DFT results

When orthorhombic Zr₄Zn₅Al₉ in Cmmm, no. 65 is calculated with r2SCAN, the formation energy from the elements is -0.41 eV atom⁻¹.
When monoclinic WPt₃ in C2/m, no. 12 is calculated with r2SCAN, the formation energy from the elements is -0.28 eV atom⁻¹.
When hexagonal RaO in P6₃/mmc, no. 194 is calculated with r2SCAN, the formation energy from the elements is -2.49 eV atom⁻¹.
We ran PBEsol on Al2MoO6 in P42/mnm and found that its formation energy from the elements is -2.55 eV atom⁻¹.
When orthorhombic Zn₂(NH₃)Se₂ in Pmn2₁, no. 31 is calculated with r²SCAN+rVV10, the formation energy from the elements is -0.61 eV atom⁻¹.
When monoclinic La₁₇Cu₆CmO₃₆ in C2/m, no. 12 is calculated with r²SCAN+U, the formation energy from the elements is -3.01 eV atom⁻¹.
We ran r²SCAN+rVV10 on tetragonal KPt₂ZnGa₂ in P4/nmm, no. 129 and found that its formation energy from the elements is -0.46 eV atom⁻¹.
We ran r²SCAN+rVV10 on trigonal SnV₂Br₆ in P3̄1c, no. 163 and found that its formation energy from the elements is -1.07 eV atom⁻¹.
We ran r2SCAN on triclinic Mn₂B in P1̄, no. 2 and found that its formation energy from the elements is -0.22 eV atom⁻¹. When Mn2B (tetragonal, I4/mcm) is measured, the formation enthalpy is -91.6 kJ/mol (298 K).
We ran r²SCAN+rVV10 on alpha-MnAs in P6₃/mmc, no. 194 and found that its formation energy from the elements is -0.46 eV atom⁻¹. Experiment gives MnAs (P63/mmc) a formation enthalpy of -0.297 eV/atom (kaneite, single crystal, 298.15 K).
We ran r²SCAN+rVV10 on monoclinic Tl₂CuTaTe₄ in C2/c, no. 15 and found that its formation energy from the elements is -0.30 eV atom⁻¹.
When rhombohedral BiAs in R3m, no. 160 is calculated with r²SCAN+rVV10, the formation energy from the elements is -0.05 eV atom⁻¹.
We ran r2SCAN on rhombohedral TlBa₂ReO₆ in R3̄, no. 148 and found that its formation energy from the elements is -2.24 eV atom⁻¹.
We ran r²SCAN+rVV10 on orthorhombic BiAs₃O₆ in P2₁2₁2, no. 18 and found that its formation energy from the elements is -1.27 eV atom⁻¹.
When hexagonal TaSi₄N₇ in P6₃mc, no. 186 is calculated with r2SCAN, the formation energy from the elements is -1.11 eV atom⁻¹.
We ran r2SCAN on tetragonal Sc₄Ni₅Si in P4/m, no. 83 and found that its formation energy from the elements is -0.48 eV atom⁻¹.